We ran r2SCAN on SrGeTeO6 (No. 163) and found that its C11 is 260 GPa, its C12 is 111 GPa, its C13 is 55.6 GPa, its C33 is 129 GPa, its C44 is 45.0 GPa and its C15 is 19.8 GPa. When TaMnPt2 (No. 47) is calculated with r2SCAN, the largest sphere-integrated spin magnetic moment is 3.85 μB. We ran r²SCAN+rVV10 shifted to the HSE06 gap on Tl3Ac2PuS6 (No. 12) and found that its RI at 589 nm (close to the ab-plane normal) is 2.38, its index of refraction along b at a wavelength of 589 nm is 2.41 and its RI at 589 nm (vibration direction 4° from a) is 2.42. We ran r2SCAN on LaCo2Ru (No. 160) and found that its net spin moment is 0.00 Bohr magnetons per atom. When V5WRu6 (P2/m) is calculated with r2SCAN, the mean atoms-in-molecules (AIM) basin volume for V is 9.4 Å3, the mean atoms-in-molecules (AIM) basin volume for W is 14.7 Å3 and the mean atoms-in-molecules (AIM) basin volume for Ru is 17.1 Å3. We ran r2SCAN on Sr4Pd3Cu (No. 25) and found that its PDOS(EF) of strontium 4d orbitals per eV per atom of Sr is 0.34, its PDOS(EF) of palladium 4d orbitals per eV per atom of Pd is 0.080 and its PDOS(EF) of copper 3d orbitals per eV per atom of Cu is 0.037. We ran r2SCAN on Ni3Co2Se8 (No. 12) and found that its net spin moment is 0.00 Bohr magnetons per atom. When NbTe3O9 (Cc) is calculated with r2SCAN, the net spin moment is 0.00 Bohr magnetons per atom.